Computed values

According to r²SCAN, AgNTiZr₂ in P4/mmm has an absorption cross section per unit volume of a small sphere in water from 400 to 700 nm of 16 μm²/μm³ and an absorption cross section per unit volume of a small sphere in water from 700 to 1350 nm of 5.1 μm²/μm³.

At the r2SCAN+rVV10 level, Sn5Te7 in P-3m1 shows an absorption cross section per unit volume of a small sphere in water from 400 to 700 nm of 9.6 μm²/μm³ and an absorption cross section per unit volume of a small sphere in water from 700 to 1350 nm of 7.0 μm²/μm³.

According to r²SCAN, LaP₂Pt₂ in I4/mmm has an absorption cross section per unit volume of a small sphere in water from 400 to 700 nm of 13 μm²/μm³ and an absorption cross section per unit volume of a small sphere in water from 700 to 1350 nm of 4.9 μm²/μm³.

According to r²SCAN, niobium monophosphide in P-6m2 has an absorption cross section per unit volume of a small sphere in water from 400 to 700 nm of 10 μm²/μm³ and an absorption cross section per unit volume of a small sphere in water from 700 to 1350 nm of 3.0 μm²/μm³.

At the r²SCAN level, SrCu2SbAs in P4/nmm shows an absorption cross section per unit volume of a small sphere in water from 400 to 700 nm of 15 μm²/μm³ and an absorption cross section per unit volume of a small sphere in water from 700 to 1350 nm of 11 μm²/μm³.

According to r²SCAN, Nb₂O₁₂P₃ in C2/c has an absorption cross section per unit volume of a small sphere in water from 400 to 700 nm of 0.01 μm²/μm³ and an absorption cross section per unit volume of a small sphere in water from 700 to 1350 nm of 2.0 μm²/μm³.

According to r²SCAN, AlMgZn₄ in F-43m has an absorption cross section per unit volume of a small sphere in water from 400 to 700 nm of 4.7 μm²/μm³ and an absorption cross section per unit volume of a small sphere in water from 700 to 1350 nm of 1.0 μm²/μm³.

At the r²SCAN level, BaInMg₂Sn in P4/nmm shows an absorption cross section per unit volume of a small sphere in water from 400 to 700 nm of 12 μm²/μm³ and an absorption cross section per unit volume of a small sphere in water from 700 to 1350 nm of 8.3 μm²/μm³.